crystal; symmetry; system; functional; remark; E_surf [J/m²]
rhombohedral InMg5; R32, rhombohedral; (10-10) slab, slab thickness = 6.3 Å; r2SCAN; -; 0.76
hexagonal ZnV4GeC2; P-6m2, hexagonal; (11-20) slab, slab thickness = 7.3 Å; HSE06; doubtful: it includes the strain energy of another functional's geometry; 2.62
MgZn2N2; P-3m1; (11-20) surface, 5.0 Å film; PBEsol; -; 1.86
orthorhombic TiSnAg2S4; Pmn21, orthorhombic; (010) slab, slab thickness = 13.1 Å; HSE06; -; 0.12
ReGaSi; P4/nmm; (110) surface, 6.7 Å film; PET-OMat-S (machine-learned potential); -; 1.75
rhombohedral Ni2RhBa2; R-3m, rhombohedral; (11-20) slab, slab thickness = 8.5 Å; SevenNet-0 (machine-learned potential); -; 0.69
MgNi2H3; Cmce; (110) surface, 6.0 Å film; HSE06; doubtful: it includes the strain energy of another functional's geometry; 0.96
monoclinic SnCuPd4; C2/m, monoclinic; (010) slab, slab thickness = 8.6 Å; HSE06; doubtful: it includes the strain energy of another functional's geometry; 1.32
orthorhombic copper germanium sulfide (Cu2GeS3); Imm2, orthorhombic; (100) slab, slab thickness = 7.5 Å; r²SCAN+SOC; doubtful: it includes the strain energy of another functional's geometry; 0.40
monoclinic IrK2O4; C2/m, monoclinic; (001) slab, slab thickness = 11.6 Å; SevenNet-0 (machine-learned potential); -; 0.39
tetragonal cesium uranate (Cs2UO4); I4/mmm, tetragonal; (100) slab, slab thickness = 4.4 Å; PBEsol+U; -; 0.46
HgZn2S3; R3m; (11-20) surface, 3.9 Å film; WC; doubtful: it includes the strain energy of another functional's geometry; 0.35
orthorhombic TlKSe3; Cmc21, orthorhombic; (110) slab, slab thickness = 12.0 Å; PBEsol; -; 0.23
orthorhombic PdScY; Pnma, orthorhombic; (001) slab, slab thickness = 4.2 Å; MS1; doubtful: it includes the strain energy of another functional's geometry; 1.03
hexagonal SrHOBr; P63mc, hexagonal; (11-20) slab, slab thickness = 8.3 Å; HSE06; -; 0.37
Rb4KF5; I4/mmm; (100) surface, 7.9 Å film; PBEsol; -; 0.34
orthorhombic Ni2LaGeN; Cmcm, orthorhombic; (100) slab, slab thickness = 7.3 Å; HSE06; doubtful: it includes the strain energy of another functional's geometry; 1.52
tetragonal Ga2WHf2; P4/mbm, tetragonal; (100) slab, slab thickness = 10.3 Å; PBEsol; -; 2.56
orthorhombic AlPd2Sr; Pmmn, orthorhombic; (010) slab, slab thickness = 3.4 Å; r2SCAN; -; 1.30
orthorhombic Cu6NiPt5; Immm, orthorhombic; (001) slab, slab thickness = 17.1 Å; PBEsol; -; 2.07
NbFe4Pt5; P4/mmm; (110) surface, 7.7 Å film; MACE-MPA-0 (machine-learned potential); -; 2.05
rhombohedral SnLiS2; R-3m, rhombohedral; (11-20) slab, slab thickness = 9.4 Å; rVV10; doubtful: it includes the strain energy of another functional's geometry; 0.39
triclinic Zn2CuP2O8; P-1, triclinic; (001) slab, slab thickness = 6.1 Å; BEEF-vdW; doubtful: it includes the strain energy of another functional's geometry; 0.30
orthorhombic MgCaGe; Pnma, orthorhombic; (100) slab, slab thickness = 11.1 Å; r2SCAN; -; 0.89
orthorhombic Pd2CoHf6; Amm2, orthorhombic; (010) slab, slab thickness = 13.7 Å; BEEF-vdW; doubtful: it includes the strain energy of another functional's geometry; 1.52
MgHgS2; Pmc21; (010) surface, 14.0 Å film; r2SCAN; -; 0.25
Ga2GeSe; I-42d; (110) surface, 10.1 Å film; HSE06; -; 0.58
monoclinic Ga3La; C2/m, monoclinic; (010) slab, slab thickness = 10.6 Å; PET-OMat-S (machine-learned potential); -; 0.83
orthorhombic PdLa3; Pnma, orthorhombic; (100) slab, slab thickness = 7.2 Å; rev-vdW-DF2; doubtful: it includes the strain energy of another functional's geometry; 0.98
In2SnS; I-42d; (110) surface, 4.4 Å film; r²SCAN+D3(BJ)-ATM; -; 0.38
monoclinic IrTi4Zr; C2/m, monoclinic; (100) slab, slab thickness = 4.0 Å; BEEF-vdW; doubtful: it includes the strain energy of another functional's geometry; 2.23
tetragonal RuCr2V3; P4/mmm, tetragonal; (101) slab, slab thickness = 8.3 Å; PET-OMat-S (machine-learned potential); -; 3.08